DFT-r2SCAN run on Cs3AuSe (#194), on the lattice of Cs3AuS finished: mean electron effective mass = 0.59 electron masses
DFT-r2SCAN run on InGa2As3 (#156) (remark: without LO-TO splitting) finished: highest zone-center phonon frequency = 264 cm⁻¹
DFT-PBEsol run on InAl3N4 (#8), -0.5% uniaxial strain along [001] finished: lattice constant a = 11.77 Å, lattice constant b = 3.211 Å, lattice constant c = 5.546 Å, density = 4.503 g/cm³, mean distance to the nearest neighbour = 1.919 Å, shortest distance from N to its first shell of neighbours = 1.858 Å
DFT-r2SCAN run on AuAgPb3 (#5), -4.5% uniaxial strain along [001], other dimensions held finished: density of states within about 0.2 eV of the Fermi level = 0.391 states/eV per atom, uniaxial stress, positive in tension = -2.699 GPa
MACE-MPA-0+D3(BJ) (machine-learned potential) run on Cd2SnZnO4 (#6), -2.4% biaxial strain in the (001) plane finished: volume = 14.7 Å³ per atom
DFT-r2SCAN run on MgP2SnS6, sheet, +1.6% biaxial strain in its plane finished: ionization potential = 6.02 eV
DFT-HSE06 run on ZrSnSe3Te, sheet, on the lattice of ZrTiSe3Te finished: computed band gap = 0.00 eV
PET-OMat-S (machine-learned potential) run on Ru11Ni (P-6m2) (remark: without LO-TO splitting) finished: highest zone-center phonon frequency = 260 cm⁻¹
DFT-PBE run on InGaPAs (Pmm2) (remark: doubtful: the gap is so narrow that the bands may be crossed or inverted) finished: computed band gap = 0.08 eV
DFT-PBE run on FePtPdNi (Pmmm), +1% uniaxial strain along [010] finished: density of states within about 0.2 eV of the Fermi level = 0.798 states/eV per atom, mean Fermi velocity = 3.202 10⁵ m/s, spin polarisation near the Fermi level = -56.78 %, largest spin moment on one atom = 3.292 μB, energy relative to the unstrained cell = 0.850 meV/atom, uniaxial stress, positive in tension = 1.821 GPa
MACE-MPA-0 (machine-learned potential) run on Al4PAs3 (Amm2), +1.8% shear strain between [001] and [010] finished: lowest optical phonon at the zone centre (negative if imaginary) = 80.94 cm⁻¹
rSCAN run on Ca3Y3Sn2 (Pmmm) finished: density of states within about 0.2 eV of the Fermi level = 0.925 states/eV per atom
DFT-PBEsol run on NdAuPb (#194) finished: density of states within about 0.2 eV of the Fermi level = 2.320 states/eV per atom, spin polarisation near the Fermi level = 81.09 %, largest spin moment on one atom = 3.229 μB, energy relative to the P63mc structure = 49.40 meV/atom
DFT-PBE run on CaMgAsCl (#25) finished: formation energy = -1.25 eV per atom
DFT-PBEsol run on ZnGa4 (#68) finished: density = 6.404 g/cm³, mean distance to the nearest neighbour = 2.593 Å, lattice constant a = 5.664 Å, lattice constant b = 11.41 Å, lattice constant c = 5.526 Å, mean distance from the Zn site to its 8 nearest neighbours = 2.616 Å
PET-OMat-S (machine-learned potential) run on LaCeNiO4 (#107), +3% biaxial strain in the (001) plane, other dimensions held (remark: doubtful: it relaxed to a cell whose proportions differ from the given one's by over 8%) finished: energy relative to the unstrained cell = 20.14 meV/atom, mean in-plane stress, positive in tension = 7.416 GPa
DFT-PBEsol run on AuTl3 (#223) finished: formation energy = 0.09 eV per atom
rigid-ion Morse (force field) run on BaCaTi2O6 (#123) finished: volume = 12.1 Å³ per atom
PBE+D3(BJ) run on Ti2CTe2 (#139), at 6 GPa finished: volume = 19.2 Å³ per atom
DFT-r2SCAN run on Pd2Ni2SiGe3 (#6) (remark: doubtful: it includes the strain energy of another functional's geometry) finished: formation energy = -0.36 eV per atom
PBE+D3(BJ) run on WMoS4 (#6), +1.5% biaxial strain in the (001) plane finished: longest distance from Mo to its first shell of neighbours = 2.419 Å, strain normal to the (001) plane = -0.751 %
DFT (LDA) run on PbCdS2 (#8) finished: formation energy = -0.67 eV per atom
PET-MAD-S 1.6 (machine-learned potential) run on CsCl-type CoGa, -4.5% biaxial strain in the (001) plane (remark: without LO-TO splitting) finished: highest zone-center phonon frequency = 267 cm⁻¹
MACE-MPA-0 (machine-learned potential) run on Sn5SiC6 (P31m) finished: formation energy = 0.58 eV per atom